| Crystal | Space group | Method | Result |
|---|---|---|---|
| Fe3V2 | No. 139 | r2SCAN | lightness (L*) 76; CIELAB a* 2; b* coordinate in CIELAB colour space -3; CIELAB chroma C* 3 |
| K3GdI6 | C2 | r2SCAN+rVV10 | hole effective mass at 3° from the normal to the ab plane 1.2 mₑ; mh at 3° to [100] 4.3 mₑ; b-axis hole effective mass 6.9 mₑ |
| Ta6NiRh5 | Immm | r2SCAN | PDOS(EF) of tantalum 5d orbitals per eV per atom of Ta 0.89; PDOS(EF) of nickel 3d orbitals per eV per atom of Ni 0.39; PDOS(EF) of rhodium 4d orbitals per eV per atom of Rh 0.37 |
| Al2Pt3NiY2 | No. 156 | r2SCAN | density of states at the Fermi energy including spin-orbit interaction 0.51 per eV per atom; atomization energy per atom with SOC 5.49 eV/atom |
| In5AuSe8 | No. 111 | r2SCAN+rVV10 | Au 5d orbital occupancy per atom 9.7; occupied Au 5d band center relative to the valence band maximum -2.79 eV; In 5s orbital occupancy per atom 1.0; occupied In 5s band center relative to the valence band maximum -6.45 eV; In 5p orbital occupancy per atom 1.6; Se 4p orbital occupancy per atom 4.5 |
| C10H14Cu2I2N4Se2 | No. 14 | r2SCAN+rVV10 | effective electron mass at 11° to the c direction 2.9 mₑ; electron effective mass me* along the b direction 3.2 mₑ; conduction-band effective mass 11° off the bc-plane normal 13 mₑ |
| YMgInSe3 | Cmcm | r2SCAN+rVV10 | In-site Vzz 2.17 ×10²¹ V/m²; quadrupole asymmetry parameter for indium 0.02; magnitude of the In quadrupole coupling constant 40.5 MHz; position of the highest-frequency peak in the indium NQR spectrum 6.74 MHz |
| cobalt dibromide | No. 164 | r2SCAN+U+rVV10 shifted to the HSE06 gap | ordinary-ray index of refraction at a wavelength of 589 nm 2.12; refractive index nc at 589 nm 2.05 |